HSE12 run on Hf2Sn2PtSe10, sheet finished: electron affinity = 4.72 eV
r²SCAN run on indium gallium aluminum arsenide InGaAl4As6 (P3m1, #156), neutral Vac_As (site 3 of 6), 48-atom cell finished: mean outward shift of the defect site's first shell of neighbours = -0.173 Å, largest shift of a host atom = 0.434 Å
r²SCAN run on alpha-PbO2 (Pbcn), S substituting for O, 1 in 16 finished: lattice constant a = 5.078 Å, lattice constant b = 6.106 Å, lattice constant c = 5.556 Å, mean distance from the doped site to its 3 nearest neighbours = 2.507 Å, change in volume per atom = 4.688 %
HSE06 run on chalcopyrite MgSiAs2, Fe_Si, 1 in 8 (remark: doubtful: it includes the strain energy of another functional's geometry) finished: substitution energy = 1.69 eV
r2SCAN-L run on NbPt2Pd6 (C2/m) finished: calculated band gap = 0.00 eV
PET-OMAD-S (machine-learned potential) run on Sc-Ag-Ga compound Sc3Ag2Ga4 (C2/m, #12) finished: volume = 17.7 Å³ per atom
HSE06 run on Mg2RuIn (P63/mmc) finished: density of states within about 0.4 eV of the Fermi level = 0.400 states/eV per atom
HSE06 run on cubic CaF2, Nb_Ca, 5% Nb (remark: doubtful: the cells may differ in a second way, such as a distortion that only some of them made, so their differences needn't come from the stated change) finished: calculated widest gap near the Fermi level = 6.106 eV, calculated gap between filled and empty levels = 1.715 eV [measured: undoped CaF2 (Fm-3m): band gap 11.92 eV]
PET-MAD-S 1.6 (machine-learned potential) run on Ca2RhIn8 (P4/mmm), neutral Ca vacancy, 33-atom cell, from the pure elements finished: defect formation energy = 2.01 eV
vdW-DF run on barium fluoride Ba2F5 (Ibam, #72), Se_F (site 2 of 3), 1 in 20 (remark: doubtful: the average over energy may be far from the value at the Fermi level itself, and can even change the other way) finished: density of states within about 0.4 eV of the Fermi level = 0.101 states/eV per atom
PBEsol run on zirconium titanium silicide ZrTi3Si2 (Fmm2, #42) finished: density of states within about 0.4 eV of the Fermi level = 0.682 states/eV per atom, energy of mixing from Zr2Si and Ti2Si in the I4/mcm structure = 34.33 meV/atom
HSE06 run on Ba-Sr-Mg compound Ba5Sr4Mg (P4/mmm, #123), (101) facet, 8.6 Å film (remark: doubtful: it includes the strain energy of another functional's geometry) finished: surface energy = 0.39 J/m²